Computed values

Compound  Symmetry  Theory  Result
Cu$_4$In$_3$Bi  Cm  PBEsol  density of states within about 0.4 eV of the Fermi level 0.353 states/eV per atom; energy relative to the Pmm2 order -5.441 meV/atom
MgPt$_2$Si$_2$  Cmcm  PBEsol  density of states within about 0.4 eV of the Fermi level 0.260 states/eV per atom